Simulation summary

Within optB88-vdW//rev-vdW-DF2, cyclo[C(CH$_{2}$CH$_{3}$)(O)CHCCHCH]_ad + O_ad → cyclo[C(CH$_{2}$CH$_{3}$)(O)CHCCCH]_ad + OH_ad on the (100) surface of Ir (remark: the same calculation in rev-vdW-DF2 missed its lab check) is found to have a reaction barrier referenced to the separately adsorbed reactants of 1.25 eV.

the reaction NH$_{3}$* + F* → NH$_{2}$* + HF* on Rh(111) precovered with 11.9 F per nm² (periodic surface cell of 1.01 square nanometres) was studied in rev-vdW-DF2 (remark: this method missed its lab check on clean surfaces' barriers; the barrier may be too high, as the path starts above the reactants' lowest state; the saddle has no imaginary mode on a rigid slab), where its reaction barrier referenced to the separately adsorbed reactants equals 1.51 eV.

the reaction Pt(CH2CHCH2)2* + O* → Pt(CH2CHCH2)(CH2CCH2)* + OH* on Pt(111) was studied in RPBE//rev-vdW-DF2, where its reaction barrier referenced to the separately adsorbed reactants equals 1.27 eV.

the reaction Ru(Me-amd)2(CO)2* + O* → Ru(CH3NC(CH3)NCH2)(Me-amd)(CO)2* + OH* on Ru(0001) precovered with 5.0 O per nm² (1.59 nm² cell, Me-amd: N,N'-dimethylacetamidinate) was studied in rev-vdW-DF2 (remark: this method missed its lab check on clean surfaces' barriers), where its reaction barrier referenced to the separately adsorbed reactants equals 1.40 eV.

Within r2SCAN+rVV10//rev-vdW-DF2, the reaction Co(acac)2* + H* → Co(acac)* + Hacac* on Co/Si-terminated CoSi2(110) (Hacac: acetylacetone (enol), acac: acetylacetonate) (remark: the same calculation in rev-vdW-DF2 missed its lab check; a lower path, on which other bonds change too, may exist; only an estimate, as no saddle converged) is found to have a reaction barrier referenced to the separately adsorbed reactants of 2.24 eV.

Within rev-vdW-DF2, the reaction ZrCp2Cl* + AlH3Cl* → ZrHCp2Cl* + AlH2Cl* on Al-terminated D023-ZrAl3(110) (remark: this method missed its lab check; the path may rise further; the barrier may be far too high, as the path may not begin at the reactant's lowest pose; only an estimate, as no saddle converged; further bonds break past the saddle) is found to have a reaction barrier referenced to the separately adsorbed reactants of 0.71 eV.

Within optB88-vdW//rev-vdW-DF2, the reaction Ti(N(CH3)2)4* + H* → Ti(N(CH3)2)3* + HN(CH3)2* on Si-terminated C54-TiSi2(111) precovered with 13.2 H per nm² (periodic surface cell of 1.82 square nanometres) (remark: the same calculation in rev-vdW-DF2 missed its lab check on clean surfaces' barriers; the surface itself rearranges; the layer rearranges into a lower form than its reference; the layer has a lower arrangement that the search missed; the search may have missed a lower arrangement of the layer; may include a further rebuilding of the surface) is found to have a reaction barrier referenced to the separately adsorbed reactants of 2.04 eV.

the surface step Hf(CH$_{3}$)* + H* → Hf* + CH$_{4}$* on the Hf/N-terminated HfN(100) surface was studied in rev-vdW-DF2 (remark: this method missed its lab check; the saddle is only one stage's, and another may be higher; a lower minimum lies just before the saddle; DFT didn't follow the whole path), where its reaction barrier referenced to the separately adsorbed reactants equals 1.17 eV.